* hydroxylated (101) face of α-cristobalite SiO<sub>2</sub> with 4.9 OH nm⁻² present as single silanols, gain peak (mostly the O-H stretch of weakly hydrogen-bonded OH bonded to Si and Y) in the infrared difference spectrum (after less before, reacting groups only, field normal to the surface, 20 cm-1 line width) of the step Y-O-H* + HfCl4 → Y-O-HfCl3* + HCl (earlier: YCp3 binds at O-H and loses Cp as CpH, then H2O replaces the grafted group's Cp with OH, releasing CpH (twice)), 1.6 nm² surface cell: r²SCAN+rVV10 (remark: such values missed their lab check in r2SCAN+rVV10; one OH had gained or lost an atom beforehand, which the equation doesn't show; noisy force constants; the product may have lower forms) harmonic vibrational wavenumber ν̃ 3632 cm⁻¹
* Si<sub>2</sub>N<sub>2</sub>O (amorphous), reaction Si-N + HCl → Si-Cl + H-N of one molecule with one Si-N bond, N bound to 3 Si is displaced from Si with 1 O and 3 N ligands, at a single representative 1.76 Å bond forming Si–N–Si angles of 134° and 139°: rev-vdW-DF2 on r²SCAN+rVV10 geometries (remark: barely checked against measurements; a learned potential made the glass; probably about 0.2 eV too low, to judge by coupled cluster on molecules) E<sub>TS</sub> (vs. free gas + empty glass) 2.89 eV, barrier height from the molecule's lowest-energy configuration adjacent to the bond 0.60 eV
* monoclinic hafnium oxide, Y at the Hf position paired with La at the Hf position, charge -1, spin 1/2, about C1 symmetry, nucleus: O with 1 Hf at 2.06 Å, 1 O at 2.13 Å, 1 Y at 2.17 Å and 1 La at 2.30 Å, with the most spin: PBEsol on HSE06 geometries (remark: this charge is never the stable one) ¹⁷O A<sub>iso</sub> -33.5 MHz, anisotropic part b of the ¹⁷O hyperfine interaction (A∥ = a<sub>iso</sub> + 2b) -71.5 MHz, electric quadrupole interaction constant eQV_zz/h of O-17 -7.28 MHz, spin-up minus spin-down electron count in the atom's Voronoi cell 0.447 electrons
* reaction Ti(CH3)2Cp2* → Ti(CH3)2(Cp)* + (Cp)* on Si-terminated C54-TiSi2(111) precovered with 13.2 H per nm², supercell area of 1.82 nm²: harmonic transition-state theory on r²SCAN+rVV10//rev-vdW-DF2 (remark: the same calculation in rev-vdW-DF2 missed its lab check on clean surfaces' barriers; the layer has a lower arrangement that the search missed; the surface itself rearranges; counts from the reactant's rearranged layer; the top may be too high, as its layer is in a higher form than the reactant's; the search may have missed a lower arrangement of the layer; may include a further rebuilding of the surface; a lower path may have been missed; may be too fast, as any rise to the separated fragments isn't counted) log10(s<sub>r</sub>) at 300 °C, with s<sub>r</sub> the reactive sticking coefficient without blocking by the layer -15.7
* InGaZnO<sub>4</sub> (amorphous, 6.9 surface OH per nm²), Ti atom (in Cl2HOTi; bonded to O and 2 Cl, and to 2 O of the surface) of the adsorbed product of the step O-TiCl3* + H2O → O-TiCl2(OH)* + HCl (earlier: TiCl4 binds at O-H and loses Cl as HCl), adsorbate coverage of 0.86 per nm²: r²SCAN ΔSCF on r²SCAN+rVV10 geometries (remark: not checked against measurements; one small patch, and a learned potential made the glass; the surface is metastable, as it has a lower form; the product may have lower forms; less sure, as electrons probably drifted into a level that the hole pulls down; less sure for a transition metal in a compound) Ti 2p3/2 XPS peak shift in binding energy, referenced to Ti with 4 bonded Cl neighbours in TiCl<sub>4</sub> vapour -2.21 eV, final-state relaxation contribution to the Ti 2p3/2 chemical shift from titanium bonded to 4 chlorine atoms in the free TiCl<sub>4</sub> molecule -1.04 eV
* AlF* on Rh(100): r²SCAN+rVV10//rev-vdW-DF2 (remark: the same calculation in rev-vdW-DF2 missed its lab check) adsorption energy (negative values indicate binding) -4.21 eV, formation energy with Al(s), HF(g) and H<sub>2</sub>(g) as reference states -3.75 eV
* the reaction AlI3* → AlI2* + I* on Al-terminated Al3Ta(110) precovered with 7.2 Br per nm², 1.4 nm² cell: rev-vdW-DF2 (remark: this method missed its lab check on clean surfaces' barriers; the surface itself rearranges; the layer rearranges into a lower form than its reference; an adsorbed state may be short-lived; the layer has a lower arrangement that the search missed; counts from the reactant's rearranged layer; may include a further rebuilding of the surface) activation energy from the adsorbed reactant 0.82 eV
* O at an interstitial site in amorphous In-Ga-Zn oxide (In:Ga:Zn = 1:1:2 at. ratio): HISS (remark: a learned potential made the glass; not checked against measurements; it may sooner change its charge at most sites; a lower hop is often missed) standard deviation over sites of the lowest single-hop barrier (charge 0, the O-O bond passes to another pair of O) 0.25 eV
* clean Cu(111) surface, C atom (bonded to 3 H and C; 6.6 Å above the adsorbate-free surface's top heavy atom) of intact adsorbed Si(OEt)4, adsorbate coverage of 0.67 per nm²: r²SCAN ΔSCF on r²SCAN+rVV10 geometries (remark: not checked against measurements; a charge-transfer final state, so the main line may lie higher) core-level C 1s binding-energy shift (relative to C bonded to 3 H and C in gaseous Si(OEt)4, after adding the adsorbate-free surface's work function) 0.97 eV, final-state (screening) part of the C 1s shift (relative to C bonded to 3 H and C in gaseous Si(OEt)4, after adding the adsorbate-free surface's work function) -0.78 eV
* PtAl2 (space group Fm-3m), F trapped at a vacancy of Pt: RPBE on rescaled r²SCAN geometries (remark: not checked against measurements; the lowest interstitial has a host atom off its site, which may take a high barrier to reach; in the undisturbed crystal it would dissolve less, bind to vacancies more strongly and perhaps move faster) log₁₀(N<sub>vac</sub>/N<sub>host</sub>) for a trapped F fraction of 0.5 at T = 100 °C -23.2, log₁₀(N<sub>vac</sub>/N<sub>host</sub>) for a trapped F fraction of 0.5 at T = 400 °C -13.0, log₁₀(N<sub>vac</sub>/N<sub>host</sub>) for a trapped F fraction of 0.5 at T = 800 °C -8.2
* wurtzite AlN (space group P63mc), Zr on Al's site next to a vacancy of Al, charge -1, spin 1/2, about C1 symmetry, nucleus: Al with 4 N at 1.88 to 1.90 Å, 4.6 Å from the atom with the most spin: r²SCAN on HSE06 geometries (remark: the isotropic part lacks core polarization) ²⁷Al Fermi contact coupling A<sub>iso</sub> 6.19 MHz, ²⁷Al anisotropic hyperfine constant b (A∥ = a + 2b) 1.20 MHz
* hydroxylated hexagonal La2O3(0001), with 10.0 OH per nm², reaction O-H* + O-Zr(C5H5)(NMe2)2* → (O)2Zr(C5H5)(NMe2)* + HNMe2 (later ligand exchange; following O-H* + ZrCp(NMe2)3 → O-Zr(C5H5)(NMe2)2* + HNMe2; the grafted Zr is bonded to one O and one OH of the surface), 1.20 nm² cell: transition-state theory on r²SCAN+rVV10 (remark: this method missed its lab check on barriers; may be largely strain; other bonds change too; the products lie above the transition state) common logarithm of the rate constant in s⁻¹ for going from the path's initial state over the barrier at 100 °C 11.1, common logarithm of the rate constant in s⁻¹ for going from the path's initial state over the barrier at 200 °C 11.5, common logarithm of the rate constant in s⁻¹ for going from the path's initial state over the barrier at 300 °C 11.8, common logarithm of the rate constant in s⁻¹ for going from the path's initial state over the barrier at 400 °C 11.9
* clean Ir(111) surface, band of the antisymmetric C-H stretch of CH3 bonded to Si (6 modes per cell) at the reacting site after the step SiHMe3 → SiMe3* + H*, 1.0 nm² surface cell: r²SCAN+rVV10 (remark: not checked against measurements; the product may have lower forms) surface-normal component of the infrared intensity per cell 28 km/mol
* germanium, substitutional C paired with substitutional As, spin magnetic moments of 0 and 1 μB in charge states +1 and 0, respectively: DFT-HSE06 (remark: a lower electronic state was found; the pair isn't bound at some charges; from an extrapolated curve; such barriers missed their lab check, and real ones can be far lower) classical electron capture barrier at charge +1 from the configuration coordinate diagram 0.00 eV, ΔE<sub>b</sub> for e⁻ capture (Marcus), initial charge state +1 0.01 eV, E<sub>b</sub> (Marcus), hole capture, q = 0 0.01 eV
* Mn-for-Al substitution at the Σ7 (321)[-111] STGB of CsCl-type NiAl, one impurity atom per 0.92 nm²: DFT-r2SCAN (remark: not checked against measurements) Δ(2γ_int) per solute atom in the Rice-Wang model, solute in the as-cleaved position (negative = embrittling) 0.26 eV, change in ideal work of separation per area, solute remaining where cleavage leaves it 0.05 J/m2, free-surface segregation energy ΔE<sub>seg</sub>^FS in NiAl, relative to the solute on a substitutional bulk site, with the solute where cleavage leaves it (negative = segregation favored) 0.04 eV
* reaction Ni(cyclo[C(CHCH3)CHCHCHCH])* → Ni* + cyclo[C(CHCH3)CHCHCHCH]* on Ni-terminated δ-Ni2Si(100) (axes b < a < c) precovered with 15.3 Si per nm², supercell area of 1.05 nm²: harmonic transition-state theory on optB88-vdW//rev-vdW-DF2 (remark: the same calculation in rev-vdW-DF2 missed its lab check on clean surfaces' barriers; the saddle has no imaginary mode on a rigid slab; DFT didn't follow the whole path; the saddle is mainly another motion than the bond's breaking) log10(k<sub>1</sub>/s⁻¹), forward step, T = 200 °C 3.9, log10(k<sub>1</sub>/s⁻¹), forward step, T = 300 °C 5.4, log10(k<sub>1</sub>/s⁻¹), forward step, T = 400 °C 6.5, log10 of the reverse rate constant in s⁻¹ at 300 °C, per site at unit coverages 6.7
* reaction of TiF<sub>2</sub>I<sub>2</sub> with HF to form TiF<sub>3</sub>I and HI in the gas phase: PW6B95-D3(BJ)//ωB97X-D3(BJ) (remark: the same calculation in ωB97M-V missed its lab check on transition metals' reaction enthalpies) enthalpy of reaction at 298 K -33.1 kJ mol⁻¹
* β-gallium oxide (space group #12), Li interstitial paired with Zn at the Ga position, charge +1, spin 1/2, on the Ga site with 4 O at a mean 1.84 Å, about C1 symmetry, nucleus: Ga with 6 O at 1.92 to 2.08 Å, 2.01 Å from the atom with the most spin: r²SCAN on HSE06 geometries nuclear quadrupole coupling constant (NQCC) of gallium-69 11.1 MHz, spin-up minus spin-down electron count in the atom's Voronoi cell -0.005 electrons
* a-In<sub>2</sub>O<sub>3</sub>, O atom (bonded to 4 In; 3.41 Å from the defect) at an O vacancy (charge +2; the missing O was bonded to 3 In; nearest metals In at 2.2 Å, In at 2.4 Å, In at 2.6 Å, In at 3.0 Å and In at 3.4 Å): LAK on r²SCAN geometries (remark: such values missed their lab check; a learned potential made the glass) ¹⁷O C_Q -2.42 MHz
* beryllium telluride (space group #216), cleavage fracture on (111) planes, cleaved between atomic layers 2.45 Å apart, one surface Be-terminated and the other Te-terminated: DFT-r2SCAN (remark: on a k-mesh that may miss the band edges) calculated E<sub>g</sub> (rigid opening δ = 0.15 Å) 2.43 eV, calculated E<sub>g</sub> (rigid opening δ = 0.3 Å) 2.34 eV, calculated E<sub>g</sub> (rigid opening δ = 0.45 Å) 2.19 eV, calculated E<sub>g</sub> (rigid opening δ = 0.6 Å) 1.99 eV, calculated E<sub>g</sub> (rigid opening δ = 0.66 Å) 1.90 eV, calculated E<sub>g</sub> (rigid opening δ = 0.8 Å) 1.67 eV
* BuSH adsorbed on bare monoclinic ZrO2(-111), coverage 0.75 per nm², intact: rev-vdW-DF2//r²SCAN+rVV10 (remark: not checked against measurements; at best metastable, as a reacted form is lower in r2SCAN+rVV10) E<sub>ads</sub> (negative for stable adsorption) -1.11 eV
* AlOs (space group #221), freestanding 0.42 nm thick membrane with (110) surface orientation, made, at 300 K, for charge transport in the [001] direction in a slab of 2 atomic planes: PBEsol on rescaled r²SCAN geometries (remark: not checked against measurements) ballistic conductance per unit width 8.24 G₀/nm, conductance per unit cross-section in the ballistic limit 1.51 ×10¹⁵ S/m², Sharvin conductance per unit area relative to the bulk value 1.19, fraction of bulk conductivity at the same constant scattering time 0.916
* C (space group Fd-3m), Mg on C's site next to N on C's site, charge 0, Cs but nearly C3v symmetry: PBEsol at r²SCAN's lattice average N–C bond length over 3 bonds to the defect N 1.480 angstrom
* adsorbate-free β-Si<sub>3</sub>N<sub>4</sub>(0001), C atom (bonded to 3 H and C; 4.3 Å above the adsorbate-free surface's top heavy atom; one of 2 alike) of intact adsorbed SiH3(NiPr2), adsorbate coverage of 0.67 per nm²: r²SCAN ΔSCF on r²SCAN+rVV10 geometries (remark: not checked against measurements; the surface is metastable, as it has a lower form; at best metastable, as a reacted form is lower) C 1s binding energy shift relative to C bonded to 3 H and C in gas-phase SiH<sub>3</sub>(NiPr<sub>2</sub>) 0.91 eV, initial-state C 1s binding energy shift with respect to C bound to 3 H and another C in gaseous SiH<sub>3</sub>(NiPr<sub>2</sub>) 1.81 eV, C 1s final-state shift vs. C with 3 H and one C as nearest neighbors in SiH<sub>3</sub>(NiPr<sub>2</sub>) vapor -0.90 eV